interstitial H in amorphous In-Ga-Zn oxide (In:Ga:Zn = 2:3:1) was studied in DFT-HSE06 (remark: a learned potential made the glass; not checked against measurements; in r2SCAN it would probably ionise first at some sites), where its standard deviation over sites of the lowest single-hop migration barrier for H moving between metal atoms, charge state -1 equals 0.31 eV.
interstitial H in amorphous In-Sn-Zn-O with an In:Sn:Zn atomic ratio of 1:1:1 was studied in DFT-HSE06 (remark: a learned potential made the glass; not checked against measurements; in r2SCAN it would probably ionise first at some sites; a larger cell would probably lower r2SCAN's barrier at some sites), where its standard deviation over sites of the lowest single-hop migration barrier for H moving between metal atoms, charge state -1 equals 0.52 eV.
fluorine interstitial defect in a-In-Zn-O, In/Zn = 1/2 was studied in DFT-HSE06 (remark: a learned potential made the glass; not checked against measurements; a lower hop is often missed; one hop doesn't show how mobile it is), where its σ over sites of the minimum single-hop migration barrier, F at q = -1 equals 0.39 eV.
an O vacancy holding two H in amorphous In-Ga oxide (In:Ga = 1:5) was studied in DFT-r2SCAN (remark: a learned potential made the glass; not checked against measurements), where its RMS deviation from the site average of the lowest one-jump barrier in charge state 0, from two M–H to one M–H and one OH (M = metal) equals 0.36 eV.
interstitial F in amorphous In-Ga-Zn-O with an In:Ga:Zn atomic ratio of 4:1:1 was studied in DFT-HSE06 (remark: a learned potential made the glass; not checked against measurements; a lower hop is often missed; one hop doesn't show how mobile it is), where its σ over sites of the minimum single-hop migration barrier, F at q = -1 equals 0.45 eV.
chlorine interstitial defect in a-Ga-Zn-O, Ga/Zn = 2/1 was studied in DFT-r2SCAN (remark: a learned potential made the glass; not checked against measurements; a lower hop is often missed; one hop doesn't show how mobile it is), where its σ over sites of the minimum single-hop migration barrier, Cl at q = -1 equals 0.28 eV.
Cl on O's site in amorphous In-Zn oxide (In:Zn = 1:1) was studied in DD-PBE0 (remark: a learned potential made the glass; not checked against measurements; a lower hop is often missed; one hop doesn't show how mobile it is), where its σ over sites of the minimum single-hop migration barrier, Cl at q = +1 equals 0.51 eV.
Within DFT-r2SCAN, a substitutional H on an O site in amorphous indium germanium oxide (In/Ge = 5/1) (remark: a learned potential made the glass; not checked against measurements; in r2SCAN it would probably ionise first at some sites) is found to have a standard deviation over sites of the lowest single-hop migration barrier for H moving between metal atoms, charge state +1 of 0.60 eV and a site-to-site standard deviation of the minimum single-hop barrier from metal-bound H to a hydroxyl, q = +1 of 0.32 eV.
hydrogen interstitial defect in a-Ga-Zn-O, Ga/Zn = 1/1 was studied in DD-PBE0 (remark: a learned potential made the glass; not checked against measurements; in r2SCAN it would probably ionise first at some sites; a larger cell would probably lower r2SCAN's barrier at some sites), where its site-to-site standard deviation of the minimum single-hop barrier from metal-bound H to a hydroxyl, q = -1 equals 0.37 eV.
Within DD-PBE0, interstitial O in amorphous In-Ga-Zn-O with an In:Ga:Zn atomic ratio of 2:1:1 (remark: a learned potential made the glass; not checked against measurements; it may sooner change its charge at most sites; a lower hop is often missed) is found to have a standard deviation over sites of the lowest single-hop barrier (charge -2, the spare oxide ion moves on) of 0.30 eV and a standard deviation over sites of the lowest single-hop barrier (charge 0, the O-O bond passes to another pair of O) of 0.25 eV.